* H_i defect in amorphous In-Ga-Zn oxide, cation ratio In:Ga:Zn = 3:1:1, model 5 (168 atoms/cell): DD-PBE0 + transition-state theory with r²SCAN prefactors (remark: a learned potential made the glass; the activation energy is too high, to judge by measurements) lg(D$_{0}$ / cm² s⁻¹), charge state +1, Arrhenius fit over 100–400 °C -0.9
* oxygen vacancy in amorphous In–Ga–Zn–O (In:Ga:Zn = 1:3:6), model 2 (154 atoms/cell): HSE06 (relaxed in HSE06) + transition-state theory with r²SCAN prefactors (remark: a learned potential made the glass; not checked against measurements; corrected for the glass's own relaxation) lg(D$_{0}$ / cm² s⁻¹), charge state +2, Arrhenius fit over 100–400 °C -0.7
* H_i defect in amorphous In-Ga-Zn oxide, cation ratio In:Ga:Zn = 4:2:3, model 4 (168 atoms/cell): DD-PBE0 + transition-state theory with r²SCAN prefactors (remark: a learned potential made the glass; the activation energy is too high, to judge by measurements) lg(D$_{0}$ / cm² s⁻¹), charge state +1, Arrhenius fit over 100–400 °C -0.3
* a-Ga-Zn-O (Ga:Zn = 5:1) containing an H_i defect, model 6 (174 atoms/cell): DD-PBE0 + transition-state theory with r²SCAN prefactors (remark: a learned potential made the glass; the activation energy is too high, to judge by measurements) lg(D$_{0}$ / cm² s⁻¹), charge state +1, Arrhenius fit over 100–400 °C -0.7
* a-Ga-Zn-O (Ga:Zn = 1:5) containing an H_i defect, model 5 (150 atoms/cell): HISS + transition-state theory with r²SCAN prefactors (remark: a learned potential made the glass; the activation energy is too high, to judge by measurements) lg(D$_{0}$ / cm² s⁻¹), charge state +1, Arrhenius fit over 100–400 °C -0.3
* H_i defect in amorphous In-Sn-Zn oxide, cation ratio In:Sn:Zn = 3:1:2, model 1 (145 atoms/cell): HSE06 + transition-state theory with r²SCAN prefactors (remark: a learned potential made the glass; the activation energy is too high, to judge by measurements on In-Ga-Zn oxides) lg(D$_{0}$ / cm² s⁻¹), charge state +1, Arrhenius fit over 100–400 °C -2.6
* H_i defect in amorphous In-Ga-Zn oxide, cation ratio In:Ga:Zn = 1:4:1, model 1 (174 atoms/cell): HISS + transition-state theory with r²SCAN prefactors (remark: a learned potential made the glass; the activation energy is too high, to judge by measurements) lg(D$_{0}$ / cm² s⁻¹), charge state +1, Arrhenius fit over 100–400 °C -0.9
* H interstitial in amorphous InGaZnO$_{4}$ (cooling rate 270 K/ps), model 7 (168 atoms/cell): HSE06 + transition-state theory with r²SCAN prefactors (remark: a learned potential made the glass; the activation energy is too high, to judge by measurements) lg(D$_{0}$ / cm² s⁻¹), charge state +1, Arrhenius fit over 100–400 °C -1.0
* V_O defect in amorphous In-Zn oxide, In/Zn = 2/1, model 5 (168 atoms/cell): DD-PBE0 + transition-state theory with r²SCAN prefactors (remark: a learned potential made the glass; not checked against measurements; corrected for the glass's own relaxation) lg(D$_{0}$ / cm² s⁻¹), charge state +2, Arrhenius fit over 100–400 °C -0.4
* a-Ga-Zn-O (Ga:Zn = 2:1) containing an H_i defect, model 1 (168 atoms/cell): r²SCAN + transition-state theory (remark: a learned potential made the glass; the activation energy is too high, to judge by measurements) lg(D$_{0}$ / cm² s⁻¹), charge state +1, Arrhenius fit over 100–400 °C -1.6